PBEsol gives CuPt-ordered InGaSb2 (+1% biaxial strain in the (0001) plane) a min. optical phonon freq. at Γ (imag. as negative) of 34.35 cm^-1.